Calculated properties

Formula; Case; Method; Remark; -1/-2 CTL referenced to the 4H-SiC VBM [eV]; -2/-3 CTL referenced to the 4H-SiC VBM [eV]
Si vacancy near the SiO2/4H-SiC interface, with SiO2 on both polar faces; Si-face (0001) 4H-SiC under study at interface 1 with SiO2, defect depth 3.2 Å in the 4H-SiC; HISS; "one site in one model; the same calculation in HSE06 missed its lab check"; 2.62; 3.11